Calculated properties

compound  symmetry  case  theory  result
chalcopyrite cadmium germanium phosphide(110)  -  -  RPBE  adsorption energy of O by RPBE 0.43 eV
Ba2SrPd  Immm  (010) surface  RPBE  adsorption energy of O by RPBE -2.01 eV
Hf2Zr3N4(10-13)  P-3m1, No. 164  -  RPBE  adsorption energy of O by RPBE -3.39 eV; adsorption energy of C by RPBE 0.89 eV; adsorption energy of C less that of O by RPBE 4.28 eV
GaMo4S8  F-43m  (100) surface  RPBE  adsorption energy of O by RPBE 0.74 eV; adsorption energy of C by RPBE 3.66 eV; adsorption energy of C less that of O by RPBE 2.926 eV
Ti2TaSn(110)  Cmcm, No. 63  -  RPBE  adsorption energy of O by RPBE -2.645 eV
Rh4In3Ga(104)  P4/mmm, No. 123  -  RPBE  adsorption energy of O by RPBE 1.05 eV; adsorption energy of OH by RPBE 0.31 eV; adsorption energy of O less that of OH by RPBE 0.74 eV
Pd7Se4(001)  P21212, No. 18  -  RPBE  adsorption energy of O by RPBE 1.80 eV; adsorption energy of C by RPBE 2.72 eV; adsorption energy of C less that of O by RPBE 0.914 eV
ε-Ag3Sn  Pmmn  (001) surface  RPBE  adsorption energy of O by RPBE 1.58 eV; adsorption energy of OH by RPBE 0.38 eV; adsorption energy of O less that of OH by RPBE 1.20 eV